First-principles data

Task: estimate the PET-OMAD-S (machine-learned potential) result for the (11-20) surface of VTiC [R3m] (7.5-Å-thick slab).
Answer: surface energy per unit area 3.22 J/m2

Task: estimate the DFT-HSE06 result for GaPdZr2 [P4/mmm].
Answer: DOS within ~0.2 eV of EF 0.599 states/eV per atom

Q: What does DFT-HSE06 give for Ge substituting for Sn in Rh2In2Sn [P4/mbm] (1 in 6)?
A: The DOS within ~0.4 eV of EF is 0.335 states/eV per atom.

Task: estimate the DFT-r2SCAN result for the (110) surface of SnGe2 [Imma] (H-terminated 4.0 Å slab).
Answer: slab thickness between the outermost non-H nuclei 3.434 Å and smallest separation between two non-hydrogen atoms 2.423 Å

Task: estimate the DFT-HSE06 result for a neutral thallium monovacancy (V(Tl)) (14-fold site) in FeTl3Cl5 [Fmmm] (periodic cell with 36 atoms).
Answer: calculated electronic gap between occupied and empty levels 0.039 eV and total magnetic moment per cell 17 Bohr magnetons

Task: estimate the DFT-HSE06 result for the (100) surface of inverse trirutile Cr2WO6 [P42/mnm] (9.1 Å film) (remark: not the ground state).
Answer: valence band maximum below the vacuum level 7.17 eV

Task: estimate the r2SCAN+D3(BJ) result for a 2D sheet of GaSeF [Pnnm] (number of layers: 1).
Answer: electron affinity (EA) 4.27 eV

Q: What does N12 give for a neutral sulfur-on-tellurium antisite (S(Te)) in a sheet of Ga2TeS (32-atom supercell, referenced to the pure elements) (remark: doubtful: it includes the strain energy of another functional's geometry)?
A: The ΔEf is -0.54 eV.

Task: estimate the DFT-r2SCAN result for MgFe3C [Pm-3m].
Answer: net magnetic moment μ 1.40 μ_B/atom

Q: What does DFT-r2SCAN give for CrNbHfN3 [C2/m] (remark: not the ground state)?
A: The cell volume per atom is 10.6 Å3/atom.

Task: estimate the DFT-r2SCAN result for the (100) surface of UO3 [P2_12_12_1] (5.2-Å-thick slab).
Answer: valence band maximum below the vacuum level 8.03 eV

Task: estimate the PET-OMat-S (machine-learned potential) result for Mn3Fe6Co2Ni4 [P-1].
Answer: S-wave velocity of the polycrystalline material 3.231 km s⁻¹ and Debye characteristic temperature from elastic data 476.4 K

Task: estimate the DFT-PBEsol result for the (001) surface of Pd5CoFe6 [Immm] (5.6-Å-thick slab).
Answer: average nearest-neighbor distance ⟨dNN⟩ 2.502 Å, film thickness (nucleus to nucleus) 3.822 Å and shortest nearest-neighbor distance 2.403 Å

Task: estimate the DFT-PBEsol result for a substitutional silver impurity at the copper site (Ag(Cu)) in CuCo4 [P-6m2] (25% Ag-doped).
Answer: lattice constant a 2.489 Å, c-axis length 20.27 Å, mean dopant–neighbour distance over the 12 closest atoms 2.624 Å and volume change per atom 2.966 %

Q: What does DFT-r2SCAN give for the (010) surface of PtPdTeSe3 [Pc] (6.0 Å film)?
A: The WF is 4.65 eV.

Task: estimate the DFT-HSE06 result for the (010) surface of NiLa5Te2 [Pbam] (18.8-Å-thick slab) (remark: doubtful: it includes the strain energy of another functional's geometry).
Answer: surface energy per unit area 0.68 J/m2

Task: estimate the optPBE-vdW result for Mo substituting for Ru in RuN2 [Pnnm] (1 in 8) (remark: doubtful: it includes the strain energy of another functional's geometry).
Answer: energy of substitution -0.68 eV

Q: What does DFT-r2SCAN give for the (010) surface of wolframite-type MoMgO4 (11.4-Å-thick slab)?
A: The valence band maximum below the vacuum level is 7.16 eV.

Task: estimate the r2SCAN+rVV10 result for a substitutional iron impurity at the tin site (Fe(Sn)) in Sn2Si3C2Ge3 [C2] (on 1 of 6 sublattice sites).
Answer: total magnetic moment per cell 2 Bohr magnetons and largest single-site spin moment (m_max) 2.459 Bohr magnetons

Task: estimate the DFT-r2SCAN result for Na substituting for Sr in SrPdAu4 [P-6m2] (1 in 6) (remark: doubtful).
Answer: DOS within ~0.4 eV of EF 0.223 states/eV per atom

Task: estimate the DFT-r2SCAN result for SnPd4BaP2 [P4/mmm].
Answer: DOS within ~0.4 eV of EF 0.539 states/eV per atom

Q: What does DFT-HSE06 give for InCu [I4/m] (remark: doubtful: it includes the strain energy of another functional's geometry)?
A: The ΔEf is 0.05 eV per atom.

Task: estimate the HSE12s result for Ru6Y4SiGe9 [P1] (intermediate defect pair).
Answer: calculated electronic gap between occupied and empty levels 0.158 eV

Task: estimate the DFT-PBEsol result for SnLaMg [Fmmm] (remark: doubtful: it relaxed to a cell whose proportions differ from the given one's by over 8%).
Answer: bulk modulus B0 54 GPa

Q: What does DFT-r2SCAN give for a substitutional lead impurity at the palladium site (Pb(Pd)) in δ-Al3Pd2 [P-3m1] (5.56% Pb-doped)?
A: The DOS within ~0.4 eV of EF is 0.202 states/eV per atom.

Task: estimate the r2SCAN+SOC result for Sn2GeSi [Pm].
Answer: DOS within ~0.4 eV of EF 0.060 states/eV per atom

Task: estimate the SevenNet-0 (machine-learned potential) result for the (10-11) surface of W5Nb2 [R-3m] (7.6-Å-thick slab).
Answer: surface energy per unit area 3.87 J/m2

Task: estimate the DFT-PBEsol result for a substitutional nickel impurity at the cobalt site (Ni(Co)) in Al4CoRu3 [P4/mmm] (on 1 of 4 sublattice sites).
Answer: energy of substitution -0.26 eV

Task: estimate the MS1 result for a film, in (11-20) orientation, of TiSe (thickness ≈ 8 Å, S substituted for the outermost Se).
Answer: calculated electronic band gap 0.00 eV

Task: estimate the SCAN+rVV10 result for Ge substituting for As in Ga2AsSb [I-42d] (1 in 8) (remark: doubtful: it includes the strain energy of another functional's geometry).
Answer: energy of substitution 0.95 eV

Q: What does DFT-r2SCAN give for a neutral Pt vacancy (next to 2 Co, 8 Pt and 2 Sn) in CoPt6Sn [P4/mmm] (32-atom cell)?
A: The DOS within ~0.4 eV of EF is 0.657 states/eV per atom, the near-EF spin polarization is -1.16 % and the largest single-site spin moment (m_max) is 2.426 Bohr magnetons.

Task: estimate the r2SCAN-L result for a neutral selenium monovacancy (V(Se)) (site 2 of 4) in MoW2TaSe8 [P-6m2] (36-atom supercell, referenced to the pure elements) (remark: doubtful: it includes the strain energy of another functional's geometry).
Answer: ΔEf 3.08 eV